Calculated properties

- cubic LaAlO3(110)/Cu2ZnSnS4(100) interface, lattice match 2: r2SCAN+rVV10 with HSE06 band edges valence band lineup (LaAlO3 measured from Cu2ZnSnS4) -2.02 eV, conduction band lineup (LaAlO3 measured from Cu2ZnSnS4) 1.51 eV
- MnTiO3(0001)/BaAgP(0001) interface: r2SCAN+rVV10 with HSE06 band edges valence band lineup (MnTiO3 measured from BaAgP) -2.73 eV, conduction band lineup (MnTiO3 measured from BaAgP) -0.105 eV
- MgBr2(0001)/Si(110) interface, lattice match 3: r2SCAN+rVV10 with HSE06 band edges valence band lineup (MgBr2 measured from Si) -2.67 eV, conduction band lineup (MgBr2 measured from Si) 1.67 eV
- cubic ZnS(111)B/Nd2O3(0001) interface, lattice match 2: r2SCAN+rVV10 with HSE06 band edges (remark: 4f levels left out) valence band lineup (ZnS measured from Nd2O3) 0.621 eV, conduction band lineup (ZnS measured from Nd2O3) -1.25 eV
- Fm-3m LiF(100) on Fm-3m Ba2MgWO6(100): r2SCAN+rVV10 with HSE06 band edges valence band lineup (LiF measured from Ba2MgWO6) -2.45 eV, conduction band lineup (LiF measured from Ba2MgWO6) 5.11 eV
- ScVO4(101)/MgSe2(110) interface: r2SCAN+rVV10 with HSE06 band edges valence band lineup (ScVO4 measured from MgSe2) -2.80 eV, conduction band lineup (ScVO4 measured from MgSe2) -1.33 eV
- P63/mmc CaIn2P2(0001) on Pm-3m BaSnO3(100), fit 2: r2SCAN+rVV10 with HSE06 band edges valence band lineup (CaIn2P2 measured from BaSnO3) 2.83 eV, conduction band lineup (CaIn2P2 measured from BaSnO3) 1.39 eV
- PbSe(100)/SnTe(100) interface, lattice match 4: r2SCAN+rVV10 with HSE06 band edges valence band lineup (PbSe measured from SnTe) -0.704 eV, conduction band lineup (PbSe measured from SnTe) -0.648 eV
- K2S(110)/Si(110) interface, lattice match 3: r2SCAN+rVV10 with HSE06 band edges valence band lineup (K2S measured from Si) -2.06 eV, conduction band lineup (K2S measured from Si) 0.181 eV
- BiInO3(100)/Si(100) interface, lattice match 2: r2SCAN+rVV10 with HSE06 band edges valence band lineup (BiInO3 measured from Si) -2.37 eV, conduction band lineup (BiInO3 measured from Si) 0.349 eV
- Cu2HgSiSe4(010)/CaF2(111) interface: r2SCAN+rVV10 with HSE06 band edges valence band lineup (Cu2HgSiSe4 measured from CaF2) 4.62 eV, conduction band lineup (Cu2HgSiSe4 measured from CaF2) -3.83 eV
- Pm-3m TlBr(110) on Fd-3m Ge(110): r2SCAN+rVV10 with HSE06 band edges valence band lineup (TlBr measured from Ge) -2.17 eV, conduction band lineup (TlBr measured from Ge) -0.991 eV